Calculated properties

We ran PET-OMat-S (machine-learned potential) on Sc2InGaN4 (space group Pmm2) (remark: doubtful: the cell and its end members may not have kept one structure) and found that its energy of mixing from ScInN2 and ScGaN2 in the Pmmn structure is 28.95 meV/atom.